When a vacuum-separated Hf$_{0.5}$Zr$_{0.5}$O$_{2}$ (001) slab containing 8 cation planes and constructed from the tetragonal structure (space group P42/nmc) (indexing cell: 3.6 × 3.6 × 5.2 Å, cation order: alternating Hf/Zr planes, H$_{2}$O coverage: 2 per 26 Å² cell on each face) is calculated with r2SCAN+rVV10 (remark: not checked against measurements; it may have no barrier to the lower form; sensitive to the arrangement of H; only metastable), the mean bond length of H2O bound to 2 cations (at the face with the lower vacuum level) is 2.47 Å and the mean Bader charge of H2O bound to 2 cations (at the face with the lower vacuum level) is -0.01 e.